Computed values

Within r2SCAN+rVV10, the reaction P-O + NH3 → P-NH2 + H-O of one molecule with one P-O bond in phosphosilicate glass with one P to eight Si (modelled as Si32P4O74) (at one 1.58 Å bond picked for a low transition state, with the attacked P bonded to 4 O, and the leaving O to 2 P at an angle of 132° to the bond, at the transition state) (remark: the glass is a bond-switching model) is found to have a Bader charge of the attacked P of 3.62 e, a Bader charge of the leaving O of -1.47 e, a Bader charge of the molecule's N of -1.44 e and a Bader charge of the transferred H of 0.53 e.

The reaction P=O + H2O → P(OH)-OH of one molecule with one P=O bond in borophosphosilicate glass with three B and two P to 14 Si (modelled as Si28B6P4O75) (at one 1.45 Å bond picked as typical, with the attacked P bonded to O at 1.45, O at 1.57, O at 1.57 and O at 1.58 Å, and the double bond's O to P at 1.45 Å, the 1st of 2 such, at the transition state) was studied in r2SCAN+rVV10 (remark: the glass is a bond-switching model), where its Bader charge of the attacked P equals 3.72 e, its Bader charge of the double bond's O equals -1.42 e, its Bader charge of the molecule's O equals -1.34 e and its Bader charge of the transferred H equals 0.64 e.